Calculated properties

compound	space group	method	excess of the smallest direct bandgap over the fundamental bandgap at the DD-r2SCANH level [eV]
CaZn2N2	P-3m1	DD-r2SCANH with spin-orbit coupling	0.00
CdAg2SiTeSe3	Cm	DD-r2SCANH with spin-orbit coupling	0.00
Al4BaSe7	Pc	DD-r2SCANH with spin-orbit coupling	0.03
calcite-type scandium borate	-	DD-r2SCANH	0.00
alpha-Zn2BaAs2	Pnma	DD-r2SCANH with spin-orbit coupling	0.00
C6H4P4N2F8	P-1	DD-r2SCANH	0.05
CdKGeAs2	P-1	DD-r2SCANH with spin-orbit coupling	0.12
Sr9Ag2Zn4O14	C2/m	DD-r2SCANH with spin-orbit coupling	0.13